Computed values

Calculations on the (100) surface of CaAg2GaS4 [I-42m] (6.8 Å film) with MACE-MPA-0 (machine-learned potential) yield an E_surf of 0.17 J/m2.